Al-O cleavage by aqueous HO2⁻ (O-O bond preserved) in an Al(OH)2(H2O)-OAl(OH)2(H2O) cluster representing Al2O3, plus 3 explicit H2O, etchant conc. 1 M, route beginning with attachment of the incoming group to the metal / ωB97M-V/SMD//B3LYP-D4 (remark: this method missed its lab check; the metal has fewer neighbors than in many solids, so may react far more easily than its film; the metal may hold too few waters; ωB97M-V's barriers on metals are below measured ones; forms with a further bridge, which can be much lower, were left out) / continuum solvation term of the activation Gibbs energy ΔG‡ at 25 °C 5.8 kJ/mol / zero-point component ΔE_ZPE of the Gibbs activation energy at 25 °C -6.8 kJ/mol / ΔH_therm contribution to ΔG‡(25 °C) -1.2 kJ/mol / entropy correction (-TΔS) to the Gibbs activation energy at 25 °C 2.3 kJ/mol
oxidation of the Ge–Ge bond in the germanium cluster model GeH(GeH3)2–GeH3 by peracetic acid in aqueous solution, single-step oxidation in 1 M etchant, 3 extra water molecules treated explicitly / ωB97M-V/SMD//B3LYP-D4 (remark: this method missed its lab check; B3LYP-D4 and ωB97M-V disagree, so the saddle may be misplaced; probably too high, as this functional overestimates saddles with a long O-O bond; ωB97M-V's barriers for Ge and SiGe are far above those from measured etch rates) / continuum solvation term of the activation Gibbs energy ΔG‡ at 25 °C -14.6 kJ/mol / zero-point component ΔE_ZPE of the Gibbs activation energy at 25 °C -1.1 kJ/mol